DFT results

Ru substituting for Si in cubic CaSiO3 perovskite in Pm-3m (1 in 7) was studied in DD-PBE0, where its net μ_spin per cell equals 2 Bohr magnetons and its largest atomic spin magnetic moment equals 1.205 Bohr magnetons.
NbSnTiS6 in Cm was studied in r²SCAN+D3(BJ)+SOC, where its density of states within about 0.4 eV of the Fermi energy equals 0.346 states/eV per atom.
Within HISS, W substituting for Ta (WTa) (next to 6 Nb and 2 Ta) in Nb13Ta3 in Amm2 (1 in 6) is found to have a density of states within about 0.4 eV of the Fermi energy of 1.085 states/eV per atom.
Within hybrid DFT (HSE06), a thin (001)-oriented layer of Nb3Ti3Zr (about 15 Å thick (on the ordered crystal's own axes), with Hf for the outermost Zr) is found to have a workfunction of 3.31 eV.
A neutral Sn vacancy (VSn) (2-fold site) in Sn2Ge2STe3 in Pm (32-atom cell) was studied in hybrid DFT (HSE06), where its computed occupied-unoccupied gap equals 0.000 eV.
The (110) surface of Fr2KAlCl6 in Fm-3m (15.0 Å film) was studied in GAM, where its electron affinity χ equals 2.19 eV.
Within DFT (r2SCAN), AlLa5Mg4 in P4/mmm is found to have a density of states within about 0.4 eV of the Fermi energy of 0.931 states/eV per atom.
Within DFT (r2SCAN), Ru4Mn4Ti4Zr3Hf in P-43m (remark: doubtful) is found to have a formation energy of -0.36 eV atom⁻¹.
Within hybrid DFT (HSE06), Li substituting for Ag (LiAg) (next to 4 Ag and 12 Au) in Ag3Au8Sr in Cm (16.7% Li) is found to have a density of states within about 0.4 eV of the Fermi energy of 0.237 states/eV per atom.
Al substituting for Ga (AlGa) in GaCo3Mn2 in P-3m1 (1 in 6) was studied in DFT (PBEsol), where its a-axis length equals 3.975 Å, its c-axis length equals 9.759 Å, its average distance from the impurity site to the 8 nearest atoms equals 2.442 Å and its atomic volume change ΔΩ/Ω_0 equals -0.039 %.
Within DFT-LDA, Zn substituting for Ga (ZnGa) (site 1 of 2) in AlGa2As3 in C2221 (1 in 8) (remark: doubtful: it includes the strain energy of another functional's geometry) is found to have a substitution energy of 0.79 eV.
AlGa2AsSe3 in Cm was studied in r²SCAN+D3(BJ)-ATM, where its CBM effective mass equals 0.14 m0.
Within DFT (r2SCAN), substitutional W (WGe) (site 1 of 2) in Ge-III (1 in 48) (remark: doubtful) is found to have a substitution energy of 3.50 eV.
Re substituting for Mo (ReMo) (14-fold site) in AlMo4Nb2Ti in R-3m (1 in 16) was studied in DFT (PBEsol), where its a-axis length equals 4.471 Å, its c-axis length equals 21.75 Å, its average distance from the impurity site to the 14 nearest atoms equals 2.905 Å and its atomic volume change ΔΩ/Ω_0 equals -0.265 %.
a Cd2MgS2Se(100) slab in Imm2 (8.3 Å film) was studied in PBEsol+D3, where its E_vac − E_VBM equals 6.15 eV.
Within B3PW91, Sc substituting for In (ScIn) in Al3InN4 in Cmmm (1 in 4) is found to have a computed width of the largest electronic gap close to E_F of 4.846 eV and a computed occupied-unoccupied gap of 4.846 eV.
a CoIr4(110) slab in I4/m (8.4 Å film) was studied in hybrid DFT (HSE06), where its net magnetic moment μ equals 0.51 μ_B/atom.
A neutral Si vacancy (VSi) in TcSi in P213 (32-atom cell, Tc-rich) was studied in hybrid DFT (HSE06) (remark: doubtful: it includes the strain energy of another functional's geometry), where its formation energy equals 2.55 eV.
a NiCoFe3(11-20) slab in R3m (6.1 Å film) was studied in EAM (force field) (remark: not the ground state), where its surface energy equals 1.88 J/m2.
Within HISS, a GaInSc3N5(010) slab in Imm2 (4.5 Å film) is found to have an electron affinity χ of 2.05 eV.
In2Sc3YN6 in P2/m was studied in RS-DDH, where its computed width of the largest electronic gap close to E_F equals 1.596 eV and its computed occupied-unoccupied gap equals 1.596 eV.
Within hybrid DFT (HSE06), a Rh3Mg2Si(010) slab in Cmmm (19.0 Å film) is found to have a density of states within about 0.2 eV of the Fermi energy of 0.220 states/eV per atom.
Within HSE03, a Mg2C3(010) slab in C2/m (9.3 Å film) is found to have an electron affinity χ of 2.22 eV.
Ga2Co in P4/mmm was studied in PBEsol+DMFT, where its computed band gap E_g equals 0.00 eV.